Simulation summary

Within DFT (r2SCAN), Li₇Hf₁₄N₁₈ (space group #12) is found to have a shear modulus of 135 GPa and a Young's modulus of 328 GPa.

Pd₃AsS₅ (space group #19) was studied in DFT (r2SCAN), where its volume equals 19 Å^3/atom.

The (103) face of LiBe₂BO₄ (space group #82) was studied in DFT (r2SCAN), where its specific surface energy equals 1.4 J m⁻².

Rb17Na6InAl8F48 (space group R3m) was studied in DFT (r2SCAN), where its bulk modulus B equals 46 GPa.

BeB₃₁ON₃₁ (space group #160) was studied in DFT (r2SCAN), where its volume equals 6 Å^3/atom.

Within DFT (r2SCAN), Os3As2S4 (space group P21/c) is found to have a heat of formation of -0.4 eV per atom.

Zr₅Pb₂B₈ (space group #156) was studied in DFT (r2SCAN), where its elongation of the Wulff polyhedron equals 1, its particle flatness (Wulff model) equals 1.99, its Wulff area ratio A_{hkl}/A_total for the dominant form equals 44 %, its weighted surface energy of the Wulff shape equals 1.62 J m⁻², its E_form (5 nm NP) equals -0.543 eV per atom and its degree of sphericity of the equilibrium crystal habit equals 0.86.

Within hybrid DFT (HSE06), WO(P₂O₇) (space group #12) is found to have a calculated E_gap of 3.6 eV.

Within r2SCAN+rVV10, Ca₃Mg₂RuO₃ (space group #129) (remark: the magnetic order is undecided) is found to have a maximum magnetic moment on an individual atom of 0.22 μ_B, a Js of 0.02 T, a spin polarization ratio at the Fermi energy (absolute value) of 20 % and an energetic preference for ferromagnetism over the lowest-lying alternative ordering of 0.0 meV per magnetic atom.

Within r2SCAN+rVV10, K₈Ag₈Mg₈HfSn₇O₃₂ (space group #1) is found to have a heat of formation of -1.9 eV per atom.

Cu₆Au₃BeZn₅ (space group #44) (slab: large) was studied in DFT (r2SCAN) (remark: +3.61 eV on another face), where its C adsorption energy (r2SCAN) equals 2.58 eV.

Within hybrid DFT (HSE06), AlAmN₂ (space group #43) is found to have a calculated direct gap Eg^dir of 1.92 eV and a calculated band gap with SOC of 1.73 eV.

The (20-21) face of SrCu₂Al₃ (space group #191) was studied in DFT (r2SCAN), where its specific surface energy equals 1.2 J m⁻².

SiPSe (space group Pnna) was studied in HSE06+D3, where its volume equals 22 Å^3/atom.

olivine-type NaLuSiO₄ was studied in hybrid DFT (HSE06), where its calculated E_gap equals 6.1 eV.

Within DFT (r2SCAN), MgTi3N4 (space group Cmmm) is found to have an elongation of the Wulff polyhedron of 1, a particle flatness (Wulff model) of 1.02, a weighted surface energy of the Wulff shape of 1.39 J m⁻², an E_form (5 nm NP) of -1.646 eV per atom and a degree of sphericity of the equilibrium crystal habit of 0.81.